Computed values

| Crystal | Space group | Method | Shortest Mn–C bond length [Å] | Shortest Sc–C bond length [Å] | Shortest Sc–Zn bond length [Å] |
|---|---|---|---|---|---|
| Sc2MnZnC | #123 | r2SCAN meta-GGA | 1.95 | 2.26 | 2.98 |